| crystal | system | theory | remark | energy of molecular adsorption, with negative values meaning bound [eV] |
|---|---|---|---|---|
| a-HfO2 with a surface OH coverage of 6.7 per nm² | trichloro(cyclopentadienyl)hafnium adsorbed on a full inhibitor layer of aniline (bound by aniline + OH* → C6H6N* + H2O; 4.2 per nm²), less one molecule per cell,, 1.19 nm² surface unit cell | r2SCAN+rVV10 | not checked against measurements; one patch of a glass that a learned potential made | -0.79 |